First-principles data

r2SCAN+D4 predicts that 1T-TiTe₂ in P3̄m1 has a density of 6.06 g/cm³, an energy above competing phases of -35 meV/atom and a states at Fermi level of 0.41 per eV per atom. Measurements on TiTe2 (P-3m1) find a density of 6.26 g/cm³ (CdI2 type, X-ray diffraction).

DFT (r2SCAN) predicts that TlCu₄Se₃ in P4/mmm has a density of 7.44 g/cm³, an energy above competing phases of 18 meV/atom, a cohesive energy of 3.40 eV/atom and a states at Fermi level of 0.35 per eV per atom.

DFT (r2SCAN) gives K2NiF4-type Cs₂CdCl₄ in I4/mmm a density of 3.62 g/cm³ and an energy above competing phases of -9 meV/atom.

DFT (r2SCAN) gives spinel MgAl₂S₄ a density of 2.60 g/cm³, an energy above competing phases of 19 meV/atom and a cohesive energy of 4.34 eV/atom.

DFT (r2SCAN) gives LaIrAl in Pnma a density of 9.44 g/cm³, an energy above competing phases of -13 meV/atom, a cohesive energy of 5.77 eV/atom and a states at Fermi level of 0.57 per eV per atom.

DFT (r2SCAN) gives RhIr₂Te₆ in P1̄ a density of 9.11 g/cm³, an energy above competing phases of 38 meV/atom, a cohesive energy of 4.05 eV/atom and a states at Fermi level of 0.21 per eV per atom.

DFT (r2SCAN) gives BaLuPt in P4/nmm a density of 9.31 g/cm³, an energy above competing phases of 56 meV/atom, a cohesive energy of 4.88 eV/atom and a states at Fermi level of 1.28 per eV per atom.

DFT-PBE gives Y₂Hf₄W₉Re₃ in P3̄m1 a density of 15.35 g/cm³, an energy above competing phases of 20 meV/atom, a cohesive energy of 7.54 eV/atom and a states at Fermi level of 0.53 per eV per atom.